Q: What does r2SCAN+rVV10 give for ruthenia (RuO$_2$) [P4$_2$/mnm, no. 136]?
A: The net moment is 0.00 μB per atom.

Task: estimate the DFT (r2SCAN) result for Sc$_2$W [P4/nmm, no. 129] (remark: the magnetic order is undecided).
Answer: net moment 0.53 μB per atom

Task: estimate the r2SCAN+rVV10 result for La$_2$PtSe$_4$ [P2$_1$/c, no. 14].
Answer: net moment 0.00 μB per atom

Task: estimate the DFT (r2SCAN) result for Ag$_2$MgGeS$_4$ [Pmn2$_1$, no. 31].
Answer: net moment 0.00 μB per atom

Task: estimate the DFT (r2SCAN) result for BaCr5Fe3 [P-3m1].
Answer: net moment 0.00 μB per atom

Q: What does r2SCAN+rVV10 give for Ti2OSe2 [P63/m] (remark: the magnetic order is undecided)?
A: The net moment is 0.00 μB per atom.

Q: What does DFT (r2SCAN) give for ZrNiP$_2$ [P4/nmm, no. 129]?
A: The net moment is 0.00 μB per atom.

Q: What does r2SCAN+rVV10 give for Bi$_2$CrSbS$_6$ [R-3m, no. 166] (remark: the magnetic order is undecided)?
A: The net moment is 0.28 μB per atom.

Task: estimate the DFT (r2SCAN) result for Mg$_2$HfVN$_4$ [I-4m2, no. 119].
Answer: net moment 0.00 μB per atom

Q: What does r2SCAN+rVV10 give for In2AlAsP2 [P2]?
A: The net moment is 0.00 μB per atom.

Q: What does DFT (r2SCAN) give for TiNbSn$_2$ [Pm, no. 6]?
A: The net moment is 0.00 μB per atom.

Task: estimate the DFT (r2SCAN) result for Ti$_6$CrFe$_5$N$_2$ [R-3m, no. 166].
Answer: net moment 0.46 μB per atom

Q: What does r2SCAN+U give for Cr$_2$NbO$_6$ [Pbcn, no. 60]?
A: The net moment is 0.56 μB per atom.

Task: estimate the r2SCAN+rVV10 result for ZnTi$_2$GeS$_6$ [P-1, no. 2].
Answer: net moment 0.00 μB per atom

Task: estimate the r2SCAN0 result for lithium aluminum hexafluoride (Li$_3$AlF$_6$) [R3, no. 146].
Answer: net moment 0.00 μB per atom

Task: estimate the DFT (r2SCAN) result for Ta$_2$FeAl$_3$ [P6$_3$/mmc, no. 194].
Answer: net moment 0.00 μB per atom

Q: What does r2SCAN+rVV10 give for LaAg$_3$Sb$_2$ [P2/c, no. 13]?
A: The net moment is 0.00 μB per atom.

Task: estimate the hybrid DFT (HSE06) result for Cs$_3$CoFe$_3$O$_8$ [P1, no. 1].
Answer: net moment 1.33 μB per atom

Q: What does DFT (r2SCAN) give for MgGa2O2 [P-3m1]?
A: The net moment is 0.00 μB per atom.

Task: estimate the DFT (r2SCAN) result for Ga2RuO6 [P-31m].
Answer: net moment 0.22 μB per atom

Task: estimate the DFT (r2SCAN) result for SrZrSi [Pmmn] (remark: the magnetic order is undecided).
Answer: net moment 0.04 μB per atom

Q: What does r2SCAN+rVV10 give for Bi$_2$SiS$_5$ [P2$_1$/c, no. 14]?
A: The net moment is 0.00 μB per atom.

Q: What does DFT (r2SCAN) give for cuprite-type aurous oxide?
A: The net moment is 0.00 μB per atom.

Q: What does DFT (r2SCAN) give for Hf$_4$GaSb$_3$ [R3, no. 146]?
A: The net moment is 0.00 μB per atom.